Computed values

| compound | space group | system | method | remark | result | experiment |
|---|---|---|---|---|---|---|
| GaS | R-3m | sheared by +2.25% between the [11-20] and [0001] axes | PET-OMat-S+D3(BJ) (machine-learned potential) | - | lowest optical phonon at the zone centre (negative if imaginary) 65.04 cm⁻¹ | - |
| Si7C | P-4m2 | at a pressure of 10 GPa | PBEsol | - | volume 16 Å³/atom | - |
| Cs2AgAuCd2Se4 | C2/m | - | PBEsol+D3 | - | mean electron effective mass 0.27 m_e | - |
| LaAg2Si2 | I4/mmm | - | r²SCAN | - | resistivity times mean free path, ρλ (along c) 19.51 10⁻¹⁶ Ω m² | - |
| TaIr | P4/mmm | - | vdW-DF3-opt1 | - | elastic Debye temperature 324.8 K | - |
| FeB2 | P6/mmm | - | PBEsol | - | net magnetic moment 0.2 μB/atom | - |
| cubic BaF2 | Fm-3m | fluorite (C1) input geometry | N12-SX | - | theoretical band gap 8.9 eV | band gap 10.5 eV |
| Hf2TiRu3Fe3Ge3 | Imm2 | - | r²SCAN | - | lattice constant a 4.264 Å; lattice constant b 12.80 Å; lattice constant c 6.038 Å; density 11.02 g/cm³; mean distance to the nearest neighbour 2.579 Å | - |
| Be2Zn3Se5 | R3m | - | TM | - | theoretical smallest direct gap 2.149 eV | - |
| CaZn2Ga3 | P6/mmm | - | PBEsol | - | density of states within about 0.2 eV of the Fermi level 0.375 states/eV per atom; shear modulus (Hill average) 20.04 GPa; Young's modulus (Hill average) 54.24 GPa; elastic constant C11 86.97 GPa; elastic constant C12 39.35 GPa; elastic constant C13 44.62 GPa | - |
| InBPAs | Pmm2 | - | HSE06 | doubtful: it includes the strain energy of another functional's geometry | formation energy 0.1 eV/atom | - |
| Zn4SnS5 | I4/mmm | - | PBEsol | without LO-TO splitting | highest zone-center phonon frequency 316 cm-1 | - |
| RbBa2TaO5 | Immm | under biaxial strain of +1.6% in the (010) plane | r²SCAN | - | longest distance from Ba to its first shell of neighbours 2.768 Å; strain normal to the (010) plane -1.196 % | - |
| VPd2 | Immm | uniaxial strain ε = -1.6% along [001] | PBEsol | - | lowest optical phonon at the zone centre (negative if imaginary) 140.6 cm⁻¹ | - |
| ordered W1.5Mo1.5Rh | P-4m2 | - | LDA | doubtful | density of states within about 0.2 eV of the Fermi level 1.037 states/eV per atom | - |
| In4NAs2P | P3m1 | - | r²SCAN | - | lowest optical phonon at the zone centre (negative if imaginary) 34.71 cm⁻¹ | - |